First-principles data

crystal	space group	case	functional	remark	result
TaW(110) slab	Fd3̄m	4.5 Å film	DFT-PBEsol	-	surface energy 3.03 J/m2
PtPdSe₄	C2/m	-	r2SCAN+D3(BJ)	-	average interlayer distance d 4.995 Å
K₂MgCl₂I₂	I4/mmm	Te incorporated on the Cl sublattice, 1 in 10	DFT-HSE06	-	unit-cell edge length a 5.123 Å; c 17.97 Å; average nearest-neighbor distance at the 2-coordinate dopant site 2.791 Å; lattice volume change on a per-atom basis 3.038 %
In2Ga2SSe3	Pm	-	r2SCAN+D3(BJ)	-	mh* (harmonic average over directions) 0.310 m0
Sc6Ir5Pt	Cmmm	(010) surface, 13.3 Å film	r2SCAN+SOC	-	near-Fermi-level density of states (DOS, window half-width ≈ 0.2 eV) 0.631 states/eV per atom
PdSe₂	Pa3̄	In incorporated on the Pd sublattice, 1 in 8	DFT-r2SCAN	-	unit-cell edge length a 6.304 Å; average nearest-neighbor distance at the 6-coordinate dopant site 2.799 Å; lattice volume change on a per-atom basis 3.243 %
antifluorite Mg₂Si(311) slab	-	17.2 Å film	HSE12s	-	ionization energy 3.92 eV
AlB2-type HfB₂	P6/mmm	Ti incorporated on the Hf sublattice, 1 in 8	DFT-r2SCAN	-	unit-cell edge length a 3.123 Å; c 3.455 Å; average nearest-neighbor distance at the 12-coordinate dopant site 2.474 Å; lattice volume change on a per-atom basis -1.532 %
LaFeO3	Imma	neutral Fe vacancy, 40-atom cell, from the pure elements	r2SCAN+rVV10	doubtful: it includes the strain energy of another functional's geometry	E_f 3.08 eV
ordered Hf₀.₅Ti₀.₅Al₂	F4̄3m	Pb incorporated on the Al sublattice, 1 in 32	PET-OMAD-S (machine-learned potential)	-	substitution energy E_sub 2.38 eV
CaMgY₂	-	(110)-oriented film, about 8 Å thick (on the ordered crystal's own axes), with Ba for the outermost Ca	EV93	-	near-Fermi-level density of states (DOS, window half-width ≈ 0.2 eV) 1.689 states/eV per atom
TaMn₃Ni₁₂	P4/mmm	-	DFT-HSE06	-	near-Fermi-level density of states (DOS, window half-width ≈ 0.4 eV) 0.252 states/eV per atom; DOS spin polarization near EF -11.34 %; maximum atom-resolved spin moment 4.044 μB
Zn6S2Te3Se	P1	-	Stillinger-Weber (force field)	-	polycrystalline shear modulus in the Voigt-Reuss-Hill approximation 33.90 GPa; VRH-averaged elastic modulus E 89.90 GPa; highest Γ-point phonon frequency of the simulation cell 426.0 cm-1; enthalpy of mixing ΔH_mix from the Cc end members Zn₃SSe₂ and Zn₃STe₂ 8.905 meV atom⁻¹; Voigt-Reuss-Hill Poisson ratio ν_VRH 0.326; longitudinal wave speed cL in a polycrystal 5.047 km s⁻¹
HfRh₂Al₅(100) slab	I4/mmm	10.1 Å film	PET-MAD-S 1.6 (machine-learned potential)	-	surface energy 2.03 J/m2
Mg₅Zn	R32	Ga incorporated on the Zn sublattice, 1 in 8	r2SCAN+SOC	doubtful: it includes the strain energy of another functional's geometry	substitution energy E_sub -0.19 eV
ordered Sr₀.₅Ca₀.₅CuP(112̄0) slab	P3̄m1	8.0 Å film	DFT-HSE06	doubtful: it includes the strain energy of another functional's geometry	surface energy 1.01 J/m2
ScAuSi(112̄0) slab	P6̄m2	8.4 Å film	r2SCAN+rVV10	-	workfunction 4.36 eV
Ti2NiZn5	I4/mmm	(100) surface, 3.8 Å film	DFT-PBEsol	-	near-Fermi-level density of states (DOS, window half-width ≈ 0.2 eV) 0.791 states/eV per atom; maximum atom-resolved spin moment 0.918 μB
YPd₃Au₄(100) slab	I4/mmm	8.1 Å film	DFT-PBEsol	-	workfunction 4.63 eV
CaLaY₂Ru	P4/mmm	neutral La vacancy, 30-atom cell, from the pure elements	DFT-HSE06	doubtful: it includes the strain energy of another functional's geometry	E_f 2.41 eV
Rb₂TeCl₄I₂	I4/m	-	DFT-r2SCAN	-	electron effective mass m* 0.66 m0
pyrochlore Sc₂Si₂O₇	-	Sn incorporated on the Sc sublattice, 1 in 8	PET-OMat-S (machine-learned potential)	-	substitution energy E_sub 6.95 eV
YB₂C	Pbam	-	DFT-HSE06	-	near-Fermi-level density of states (DOS, window half-width ≈ 0.4 eV) 0.165 states/eV per atom
RuNi₈(101) slab	I4/mmm	12.7 Å film	HSEsol	-	maximum atom-resolved spin moment 1.790 μB
Ti3GaC	P4/mbm	(100) surface, 11.6 Å film	DFT (LDA)	-	near-Fermi-level density of states (DOS, window half-width ≈ 0.2 eV) 0.895 states/eV per atom
Ca₂MgZn₄Al₃	C222	Ge incorporated on the Al sublattice (5-fold site), 1 in 9	HSE03	-	near-Fermi-level density of states (DOS, window half-width ≈ 0.4 eV) 0.353 states/eV per atom
Ti₂WCo₃Ge₃(010) slab	Amm2	15.7 Å film	DFT-PBEsol	-	surface energy 2.56 J/m2
Fe₂Pd₃Ni	C2/m	-	DFT-PBEsol	-	compression modulus 197 GPa
Ag2InAsTe4	I-4	Bi substituting for As, 1 in 4	DFT (LDA)	doubtful: it includes the strain energy of another functional's geometry	substitution energy E_sub -0.47 eV
LaNiCu₂	P6₃/mmc	Y incorporated on the La sublattice, 25% Y	DFT-r2SCAN	-	near-Fermi-level density of states (DOS, window half-width ≈ 0.4 eV) 0.669 states/eV per atom
Ba₄Zn₂In(101̄1) slab	R3̄m	4.9 Å film	DFT-HSE06	doubtful: it includes the strain energy of another functional's geometry	surface energy 0.38 J/m2
Mn3Ga2Al2	C2/m	(100) surface, 4.0 Å film	DFT-r2SCAN	-	near-Fermi-level density of states (DOS, window half-width ≈ 0.2 eV) 0.566 states/eV per atom; DOS spin polarization near EF -25.77 %; maximum atom-resolved spin moment 3.769 μB